First-principles data

With PBEsol on rescaled r2SCAN geometries, we obtain for phosphorus trapped by the niobium vacancy in niobium disilicide (space group P6$_2$22) (P in V_Nb (4 Nb, 9 Si nearby), displaced host Si, solution energy with vacancy formation, μ_P from P2(g), μ_Nb = elemental Nb) (remark: not checked against measurements) a solution energy (without zero-point energy) of 2.98 eV and a solution energy (with zero-point energy from r2SCAN) of 3.01 eV. With PBEsol on r2SCAN geometries, we obtain for a Ti interstitial defect in tantalum diboride (space group P6/mmm) (remark: not checked against measurements; it pushes an atom of B off its site) a solution energy (against bulk Ti) of 9.32 eV. Calculations on Rh on Ti's site in TiAl3 (space group I4/mmm) with RPBE on r2SCAN geometries (remark: not checked against measurements) yield a solution energy (against bulk Rh and bulk Ti) of -0.17 eV. With RPBE on r2SCAN geometries, we obtain for interstitially incorporated Al in amorphous Ti$_{38}$B$_{25}$N$_{37}$ (relaxation started from the biggest holes in the network, averaged over sites) (remark: not checked against measurements; a learned potential made the glass) a solution energy (against bulk Al) of 0.18 eV. Calculations on an extra Co atom in amorphous La2Hf2O7 (charge +1, Fermi level at mid-gap, mean over cells' lowest sites) with r2SCAN+rVV10 on r2SCAN geometries (remark: not checked against measurements; a learned potential made the glass; the glass settled further in some cells) yield a solution energy (against bulk Co) of 1.06 eV and a solution energy (against a free Co atom) of -3.83 eV. With r2SCAN+rVV10 on r2SCAN geometries, we obtain for an extra Rh atom in organosilicate glass (SiCOH) with CH2 as a quarter of its bridges (charge +1, Fermi level at mid-gap, mean over cells' lowest sites) (remark: not checked against measurements; the glass is a bond-switching model) a solution energy (against bulk Rh) of 4.07 eV and a solution energy (against a free Rh atom) of -1.72 eV. Calculations on a Ga-on-C substitution in tantalum hemicarbide (space group P-3m1) (rich limits from the elemental reference phases or the onset of spontaneous vacancy formation, neglecting secondary compound phases) with PBEsol on r2SCAN geometries (remark: not checked against measurements) yield a solution energy (Ta-rich, Ga from bulk Ga) of 3.58 eV and a solution energy (C-rich, Ga from bulk Ga) of 5.58 eV. With r2SCAN+rVV10 on rescaled r2SCAN geometries, we obtain for F trapped at a vacancy in Zr (space group P63/mmc) (F next to 5 Zr, including the vacancy's formation, F taken from F2 gas) (remark: not checked against measurements) a solution energy (without zero-point energy) of -2.50 eV and a solution energy (with zero-point energy from r2SCAN) of -2.48 eV. Calculations on one Cl2 molecule in amorphous-phase GeS$_2$ (min.-energy site, 1 cell, d(center–nearest atom) = 3.49 Å in pristine glass, min. contact d(Cl···S) = 2.54 Å) with r2SCAN on r2SCAN+rVV10 geometries (remark: not checked against measurements; a learned potential made the glass; for the intact gas, which may also react with the glass) yield a solution energy (from the free gas, negative if bound) of -0.37 eV. With optB86b-vdW on r2SCAN geometries, we obtain for a La-on-vanadium substitution in vanadium aluminum carbide (space group P6$_3$/mmc) (remark: not checked against measurements) a solution energy (against bulk La and bulk V) of 4.79 eV. Calculations on interstitially incorporated Co in amorphous As$_2$Se$_3$ (charge -1, Fermi level at the gap centre, ⟨lowest-energy site⟩ averaged over the simulation cells) with DD-PBE0 on r2SCAN geometries (remark: not checked against measurements; a learned potential made the glass; the guest binds to a flaw of the glass in some cells) yield a solution energy (against a free Co atom) of -4.22 eV. Calculations on interstitially incorporated B in amorphous Ru$_{80}$P$_{20}$ (relaxation started from the biggest holes in the network, averaged over sites) with PBEsol on r2SCAN geometries (remark: not checked against measurements; a learned potential made the glass) yield a solution energy (against bulk B) of -0.61 eV. With r²SCAN, we obtain for an additional Ca atom in phosphosilicate glass (PSG) containing one P atom for every eight Si atoms (charge +2, Fermi level at the gap centre, ⟨lowest-energy site⟩ averaged over the simulation cells) (remark: not checked against measurements; the glass is a bond-switching model) a solution energy (against bulk Ca) of -2.44 eV and a solution energy (against a free Ca atom) of -4.54 eV. With RPBE on rescaled r2SCAN geometries, we obtain for the Br–vacancy complex in tantalum (space group Im-3m) (relative to the vacancy-free host, Br adjacent to 11 Ta, HBr as Br source and H$_2$ as by-product) (remark: not checked against measurements) a solution energy (without zero-point energy) of 2.86 eV and a solution energy (with zero-point energy from r2SCAN) of 2.85 eV. With RPBE on r2SCAN geometries, we obtain for an Au-on-Al substitution in rhodium aluminide (space group Pm-3m) (rich limits from the elemental reference phases or the onset of spontaneous vacancy formation, neglecting secondary compound phases) (remark: not checked against measurements) a solution energy (Rh-rich, Au from bulk Au) of 0.37 eV and a solution energy (Al-rich, Au from bulk Au) of 1.96 eV. With PBEsol on r2SCAN geometries, we obtain for a Cu-on-Pt substitution in platinum dialuminide (space group Fm-3m) (rich limits from the elemental reference phases or the onset of spontaneous vacancy formation, neglecting secondary compound phases) (remark: not checked against measurements) a solution energy (Pt-rich, Cu from bulk Cu) of 2.04 eV and a solution energy (Al-rich, Cu from bulk Cu) of -0.55 eV.